First-principles data

Calculations on carbon diffusing via Si⁰–Si³⁺–O at the SiO2/Si(110) interface (model A, entry 62, Si–Si bond length 2.34 Å, Si–O–Si bond angle 150°) with HSE06 yield a net energy change on hopping of 4.00 eV and an Em of 4.24 eV.
Calculations on O on Al/Al/Pd(111) (ε = +8%) with PET-MAD (a learned potential) yield an adsorption energy E_ads of O at 1/4 monolayer of -5.55 eV, an oxygen adsorption energy for the coverage step from 1/4 to 1/2 ML of -5.85 eV, an adsorption energy E_ads of the O added between 1/2 and 1 ML of -6.44 eV and an ω⊥ of adsorbed O at θ = 1/4 ML of 381 cm-1.
With r2SCAN, we obtain for Al in a void on the film side of the a-Ti0.50Si0.50/Si interface (wide sample 3, site 1, coordinated by 2 Ti and 6 Si) an excess volume introduced by the dopant of 16.6 Å³, an energy change remaining after removal of the dopant of 0.0022 eV and an absolute value of the volume change that persists after the dopant is removed of 0.0070 Å³.
Calculations on a Σ13(134) iridium grain boundary with S substituted at the spacious site, Si substituted at the compressed site and one H atom in interstitial void 3 with PET-MAD (a learned potential) yield an energy of segregation per defect of -1.17 eV, a grain boundary energy per unit area of 0.203 J/m² and an excess free volume of 1.19 angstrom.